aqueous cleavage of the P-O bond of [PH(O)2-OCH2CH3]⁻ by acid hydrolysis with H3O⁺, 3 further explicit waters, etchant at 1 mol/L, direct path with no adduct; DLPNO-CCSD(T)/CBS//B3LYP-D4 plus ωB97M-V/SMD solvation (remark: this method missed its lab check); Gibbs energy of the reactant complex relative to the separated reactants (25 °C) 2.7 kJ/mol; Gibbs energy of the transition state relative to the separated reactants (P-O forms, P-O breaks and 2 H transfers, 25 °C) 108.3 kJ/mol; Gibbs energy of the product complex relative to the separated reactants (25 °C) -10.6 kJ/mol
unsupported 8-cation-layer HfO₂ (100) slab cleaved from the tetragonal P42/nmc phase, indexed on a 3.6 × 3.6 × 5.2 Å cell, at +1.5% biaxial strain, bare; r²SCAN on r²SCAN+rVV10 geometries (remark: not checked against measurements; the film left that phase as it relaxed, and what it became depends on the search); excess energy per surface area (mean of both faces, relative to the equally strained crystal) 1.347 J/m²; energy relative to the bulk monoclinic (P21/c) phase without strain 553.0 meV per cation; magnitude of the difference between its faces' vacuum levels 0.00 eV
α-GaN, potassium dopant on a gallium site, net spin 1 μB at charge -1 and 0 μB at charge -2; DFT-HSE06 (remark: such barriers missed their lab check, and real ones can be far lower); classical capture barrier from the configuration-coordinate curves (electron capture at charge -1) 0.28 eV; Marcus capture barrier (electron capture at charge -1) 0.36 eV; Marcus capture barrier (hole capture at charge -2) 0.32 eV
pristine (001) facet of C54-type TiSi₂, C atom (bonded to H, 2 C and Pt, and to Ti of the surface) of intact adsorbed Pt(MeCp)Me3, coverage 0.64 per nm²; r²SCAN ΔSCF on r²SCAN+rVV10 geometries (remark: its lab check passed, but had no case like this; the thin slab distorts; the surface is metastable, as it has a lower form; partly dissociated, with a bond stretched by over 18%; at best metastable, as a reacted form is lower); core-level C 1s binding energy (from the Fermi level, calibrated to one measured line) 284.43 eV
H₂O + SiH₂(OH)(SnH₃) reaction yielding SiH₂(OH)₂ + SnH₄ in water, undissociated molecules at 1 mol/L in pure water, no explicit solvent; LC-ωPBE-D3(BJ)/SMD//B3LYP-D4 (remark: checked against only a few measurements); Gibbs energy of reaction at 25 °C -88.8 kJ/mol
amorphous In-Ga oxide (In:Ga = 3:1), O atom (bonded to 2 In and 2 Ga; to 2 In and 1 Ga without the defect; 3.19 Å from the defect) at an O vacancy (charge 0; the missing O was bonded to 2 In and 1 Ga; nearest metals Ga at 1.6 Å, In at 2.0 Å, In at 2.6 Å, In at 2.9 Å and In at 3.7 Å); HSE06 on r²SCAN geometries (remark: such values missed their lab check; a learned potential made the glass); quadrupole coupling C_Q of ¹⁷O 2.99 MHz
thermal ALD of TaSi₂ on Si-terminated TaSi₂(101̄2) using Ta(CH₃O)₅ and then SiH₃N(CH₃)₂, doses: 10 Pa for 2 s then 100 Pa for 10 s, with 5 s purges; a mean-field microkinetic model on rev-vdW-DF2 (worse than guessing on published processes) (remark: this model missed its lab check; growth from the precursor alone may be false; the model has no sink for the precursor's carbon, so any that stays limits growth; saturation is unsure, as dense layers rebuild the surface; no growth of TaSi2, with solid SiC favoured; that may be false, as this functional puts deposition too far uphill; not yet steady); net Si growth per cycle (100 °C) 0.00 atoms/nm²; net Ta growth per cycle (100 °C) 0.00 atoms/nm²
gaseous Hdmpd, 10 Pa in 100 Pa of N2, Hdmpd: 2,4-dimethyl-1,3-pentadiene, dmpd: 2,4-dimethylpentadienyl; unimolecular rate theory on CCSD(T)//PBE0-D3(BJ) (remark: the same calculation in ωB97M-V missed its lab check on main-group rates; faster routes may be missing); log10 of an upper bound on the total one-step unimolecular decomposition rate in s⁻¹ (100 °C) -31.9; log10 of an upper bound on the total one-step unimolecular decomposition rate in s⁻¹ (200 °C) -21.1; log10 of an upper bound on the total one-step unimolecular decomposition rate in s⁻¹ (300 °C) -14.0; log10 of an upper bound on the total one-step unimolecular decomposition rate in s⁻¹ (400 °C) -9.1; temperature at which an upper bound on the total one-step unimolecular decomposition rate reaches 0.01 s⁻¹ 620 °C